rev-vdW-DF2 predicts that CdBi$_2$S$_4$ (No. 166) (-1.5% axial strain in the [1-100] direction) has a directionally averaged hole effective mass (harmonic mean) of 0.905 mₑ, a strain energy E$_s$ of 1.292 meV per atom and a uniaxial normal stress (compression negative) of -1.073 GPa. DFT-PBEsol predicts that rhombohedral LaAlO$_3$ (No. 167) (applied [0001]–[11-20] shear of +3%) has a directionally averaged hole effective mass (harmonic mean) of 1.393 mₑ, a median optical transition energy E$_{med}$ of 8.852 eV, a strain energy E$_s$ of 2.663 meV per atom and a τ of 2.782 GPa. DFT (LDA) gives anatase-type SnO$_2$ (remark: doubtful) a directionally averaged hole effective mass (harmonic mean) of 3.335 mₑ. rVV10 predicts that C$_4$H$_{12}$F$_4$O$_2$S$_2$Pb$_2$ (No. 2) (pressure: 4.5 GPa) has a directionally averaged hole effective mass (harmonic mean) of 4.701 mₑ. GLLB-SC gives In$_5$AlP$_6$ (No. 6) ((010)-plane biaxial strain: +2.25%) a directionally averaged hole effective mass (harmonic mean) of 0.212 mₑ. DFT (r2SCAN) predicts that monoclinic AgCNS has a directionally averaged hole effective mass (harmonic mean) of 1.360 mₑ. rVV10 predicts that C$_{18}$H$_{10}$S$_4$ (No. 2) (remark: doubtful: the cell isn't fully relaxed) has a directionally averaged hole effective mass (harmonic mean) of 1.193 mₑ, a Hill shear modulus of 5.47 GPa, a Young's modulus E in the Hill approximation of 14.63 GPa and a Poisson's ratio from the Hill-averaged bulk and shear moduli of 0.339. DFT (r2SCAN) predicts that wurtz-stannite MgCu$_2$SiS$_4$ (+1% biaxial (001) strain at constant perpendicular cell length) has a directionally averaged hole effective mass (harmonic mean) of 0.933 mₑ. DFT (r2SCAN) predicts that Ba$_2$SrCaS$_4$ (No. 2) has a directionally averaged hole effective mass (harmonic mean) of 0.593 mₑ and a total energy with respect to the P2/m-ordered phase of 20.71 meV per atom. DFT (r2SCAN) predicts that IrAsTe (No. 29) (-2.25% strain along [010], no Poisson relaxation) (remark: doubtful) has a directionally averaged hole effective mass (harmonic mean) of 0.336 mₑ. DFT (LDA) predicts that Li$_2$SrGeSe$_4$ (No. 121) (pressure: 1 GPa) has a directionally averaged hole effective mass (harmonic mean) of 0.536 mₑ. BLYP predicts that BaTl$_2$MoWO$_8$ (No. 160) has a directionally averaged hole effective mass (harmonic mean) of 1.311 mₑ. TASK predicts that KAgO$_2$ (No. 47) ((001)-plane biaxial strain: -3%) has a directionally averaged hole effective mass (harmonic mean) of 1.824 mₑ. DFT-PBEsol predicts that Sn4Hg2S3Te3 (Pm) (at 2 GPa) (remark: doubtful: the gap is so narrow that the bands may be inverted) has a directionally averaged hole effective mass (harmonic mean) of 0.361 mₑ. DFT (LDA) gives Sn3Br4I2 (P-3m1) (+2% biaxial strain in the (0001) plane) a directionally averaged hole effective mass (harmonic mean) of 1.102 mₑ. DFT (LDA) gives K2NiF4-type Ca2SiO4 (I4/mmm) (at 8 GPa) a directionally averaged hole effective mass (harmonic mean) of 1.056 mₑ. DFT (r2SCAN) gives YLuAl2O6 (yttrium lutetium aluminum oxide) (P-3m1) (under uniaxial strain of -1% in the [1-100] direction) a directionally averaged hole effective mass (harmonic mean) of 1.282 mₑ, a strain energy E$_s$ of 0.773 meV per atom and a uniaxial normal stress (compression negative) of -1.886 GPa. MVS predicts that Mg$_2$Ti$_2$Ir$_2$InAl (No. 115) (+1% biaxial (001) strain at constant perpendicular cell length) has a directionally averaged hole effective mass (harmonic mean) of 0.690 mₑ and a median optical transition energy E$_{med}$ of 2.750 eV. DFT (LDA) predicts that CuPS$_3$ (No. 136) has a directionally averaged hole effective mass (harmonic mean) of 1.193 mₑ. DFT-PBEsol predicts that LiNbO3-type ZnSnO$_3$ (No. 161) ((11-20)-plane biaxial strain: -0.75%) has a directionally averaged hole effective mass (harmonic mean) of 2.341 mₑ, a strain energy E$_s$ of 1.283 meV per atom and an average in-plane normal stress (+ tensile, − compressive) of -2.189 GPa. DFT (r2SCAN) gives monoclinic FeNbO4 (P2/c) (-2% biaxial strain in the (001) plane) a directionally averaged hole effective mass (harmonic mean) of 1.426 mₑ, a largest local magnetic moment (spin contribution) of 4.123 μB, a strain energy E$_s$ of 9.681 meV per atom and an average in-plane normal stress (+ tensile, − compressive) of -7.022 GPa. r²SCAN+rVV10 predicts that MgMnCl$_4$ (No. 10) (remark: doubtful) has a directionally averaged hole effective mass (harmonic mean) of 1.741 mₑ. LAK predicts that Pb7Se6Te (C2/m) (remark: doubtful) has a directionally averaged hole effective mass (harmonic mean) of 0.161 mₑ. r²SCAN+D3(BJ) gives In$_4$Ga$_2$Se$_5$S (No. 156) (+1.2% axial strain in the [1-100] direction) a directionally averaged hole effective mass (harmonic mean) of 0.250 mₑ, a strain energy E$_s$ of 0.815 meV per atom and a uniaxial normal stress (compression negative) of 0.832 GPa. DFT-PBEsol gives MgCd$_2$ZnS$_4$ (No. 111) a directionally averaged hole effective mass (harmonic mean) of 0.400 mₑ, a Hill shear modulus of 20.84 GPa, a Young's modulus E in the Hill approximation of 56.45 GPa, an elastic modulus C$_{11}$ of 81.70 GPa and an elastic modulus C$_{12}$ of 56.51 GPa. DFT (r2SCAN) predicts that CdInGaGeN$_4$ (No. 82) (-1% axial strain in the [100] direction) has a directionally averaged hole effective mass (harmonic mean) of 0.274 mₑ, a strain energy E$_s$ of 0.590 meV per atom and a uniaxial normal stress (compression negative) of -1.310 GPa. DFT (r2SCAN) predicts that Zn2Cd2S3Se (Pmm2) has a directionally averaged hole effective mass (harmonic mean) of 0.350 mₑ and a median optical transition energy E$_{med}$ of 6.214 eV. vdW-DF2 predicts that Cs$_2$SrZn$_2$S$_4$ (No. 12) (remark: doubtful) has a directionally averaged hole effective mass (harmonic mean) of 0.988 mₑ. r²SCAN+rVV10 gives Pb$_2$CaB$_6$O$_{12}$ (No. 148) ((0001)-plane biaxial strain: -2.25%) a directionally averaged hole effective mass (harmonic mean) of 1.546 mₑ, a strain energy E$_s$ of 8.368 meV per atom and an average in-plane normal stress (+ tensile, − compressive) of -4.963 GPa. optPBE-vdW predicts that SbAs3Te6 (P21/m) has a directionally averaged hole effective mass (harmonic mean) of 0.344 mₑ. DFT-PBEsol predicts that Ca$_2$GeS$_3$ (No. 15) has a directionally averaged hole effective mass (harmonic mean) of 0.615 mₑ and a median optical transition energy E$_{med}$ of 4.549 eV. DFT (r2SCAN) gives AgZnPS$_2$O$_2$ (No. 5) a directionally averaged hole effective mass (harmonic mean) of 0.916 mₑ.